ordered Ba0.75Sr0.25 [P-6m2, hexagonal]; r2SCAN (remark: doubtful); average v_F: 2.071 10⁵ m/s
Zr2TiAu [P4/mmm, tetragonal], biaxially strained by +1.6% in the (100) plane; r2SCAN (remark: doubtful); average v_F: 2.484 10⁵ m/s
Ba2IrCu [R3m], at 2 GPa; HSE06 (remark: doubtful); average v_F: 3.308 10⁵ m/s
HfAgGa2 [P4/mmm, tetragonal], in the NbAgGa2 lattice; SCAN (remark: doubtful); average v_F: 7.658 10⁵ m/s
Zr3Te [Pm-3m, cubic]; r2SCAN (remark: doubtful); average v_F: 3.590 10⁵ m/s
InSn [P4/mmm, tetragonal]; AM05 (remark: doubtful); average v_F: 11.51 10⁵ m/s
AgCdSn [I4mm, tetragonal]; PBEsol+SOC (remark: doubtful); average v_F: 10.59 10⁵ m/s
Ti2Rh [I4/mmm, tetragonal]; GW (G0W0 from PBEsol); average v_F: 4.473 10⁵ m/s